Computed values

At the r2SCAN level, monoclinic W4Na2O13 (C2/m) shows a cohesive energy with spin-orbit coupling of 5.97 eV/atom.

According to r2SCAN, hexagonal Zn3SmP3 (P63/mmc) has a volume of 20 Å³/atom.

At the r2SCAN+U level, FeAsO4 (P-1) (at 600 K) shows a cubic forces at classical thermal displacements percent of harmonic of 23, a four phonon percent of heat carrying phonons scattering of 18 and a tunnelling percent of conductivity of 11.

According to r2SCAN, hexagonal Cs2Mo3O12Se (P63) (at 300 K) has a cubic forces at classical thermal displacements percent of harmonic of 15, a four phonon percent of heat carrying phonons scattering of 11 and a tunnelling percent of conductivity of 27.

At the r2SCAN + SOC level, holes in rhombohedral RbBe2BO3F2 (R-3c) shows a Seebeck coefficient at 600 K (doping 1e+18 per cm³) of 787 μV/K, a Seebeck coefficient at 600 K (doping 1e+19 per cm³) of 588 μV/K, a Seebeck coefficient at 600 K (doping 1e+20 per cm³) of 390 μV/K and a Seebeck coefficient at 600 K (doping 1e+21 per cm³) of 196 μV/K.

According to r2SCAN+U+rVV10, hexagonal VCsCl3 (P63/mmc) (at 300 K) has a median speed (heat carriers along the best direction) of 2.0 km/s and a median lifetime (heat carriers along the best direction) of 2.2 ps.

At the r2SCAN+U level, tetragonal Nb2CrO6 (P42/mnm) shows a mean phonon frequency of 370 cm-1, a Debye temperature of the mean phonon frequency of 709 K, a widest phonon gap of 0 cm-1, a zero point energy of 68.7 meV/atom and an isochoric specific heat at 298 K of 0.509 J/(g K).

According to r2SCAN + SOC, holes in rhombohedral Ge4TeSe3 (R3m) (remark: The undoped crystal's own electrons and holes change the coefficient by 10 μV/K or more up to 10¹⁸ per cm³ at 300 K, up to 10¹⁹ at 600 K and up to 10²⁰ at 900 K, and the second set's often at heavier doping and lower temperature too. Those values hang on the gap, and on giving electrons and holes the same relaxation time. r2SCAN usually makes a gap too narrow. HSE06 gives these bands a gap of 0.21 eV) has a Seebeck coefficient at 300 K (doping 1e+18 per cm³) of 177 μV/K, a Seebeck coefficient at 300 K (doping 1e+19 per cm³) of 221 μV/K, a Seebeck coefficient at 300 K (doping 1e+20 per cm³) of 110 μV/K and a Seebeck coefficient at 300 K (doping 1e+21 per cm³) of 39 μV/K.